Calculated properties

[DD-PBE0 on HSE06 geometries] c-boron nitride, V(B)-O(N) complex, charge +1, spin 3/2, about C3v symmetry, nucleus: N with 4 B at 1.56 to 1.57 Å, 2.41 Å from the atom with the most spin, mean of 6 alike (remark: a state with opposed spins is lower; not HSE06's ground state): isotropic part of the nitrogen-14 hyperfine tensor = 2.60 MHz, nitrogen-14 anisotropic hyperfine parameter (A∥ − a)/2 = 1.13 MHz, quadrupolar coupling constant CQ for nitrogen-14 = 0.42 MHz, spin density integrated over the atom's Voronoi cell = 0.052 electrons